With DFT (r2SCAN), we obtain for interstitial hydrogen near the interfaces of SiO₂ with the two polar faces of Al₀.₂₅Ga₀.₇₅N (z = 2.6 Å into the Al₀.₂₅Ga₀.₇₅N from interface 2, Al₀.₂₅Ga₀.₇₅N N face (0001̄) against SiO₂, coordination 1 N (q = +1) and 3 Al (q = -1)) (remark: one site in one model; one charge is only metastable; the H stays a proton, with its electrons on the stack's own atoms; the same calculation in HSE06 missed its lab check) an E(+1/0) − EV, with EV of Al₀.₂₅Ga₀.₇₅N of 3.16 eV.
With HISS, we obtain for the Al_Si defect near the interface of Si₃N₄ with the polar faces of Al₀.₂₅Ga₀.₇₅N (2.6 Å into the a-Si₃N₄ layer from interface 1 with the (0001) metal face of Al₀.₂₅Ga₀.₇₅N, bonded to 4 N) (remark: one site in one model; a metastable level in HSE06; the defect moves or rebonds away from this site; the same calculation in HSE06 missed its lab check) an E(0/-1) − EV, with EV of Al₀.₂₅Ga₀.₇₅N of 1.30 eV.
Calculations on an H interstitial defect near the Al₂O₃–Al₀.₂₅Ga₀.₇₅N(0001) interface (5.0 Å into the Al0.25Ga0.75N from interface 2, the N face, (000-1), of Al0.25Ga0.75N against Al2O3, bonded to 1 N at charge +1, bonded to 1 Al + 2 Ga at charge -1) with hybrid DFT (HSE06) (remark: one site in one model; this method missed its lab check) yield an E(+1/-1) − EV, with EV of Al₀.₂₅Ga₀.₇₅N of 2.99 eV, a trap depth below the Al₀.₂₅Ga₀.₇₅N conduction band edge, +1/-1 transition of 0.73 eV, a thermodynamic transition level ε(+1/-1) relative to the valence band maximum of amorphous Al₂O₃ of 4.03 eV and an E_CBM(a-Al₂O₃) − ε(+1/-1) of 1.41 eV.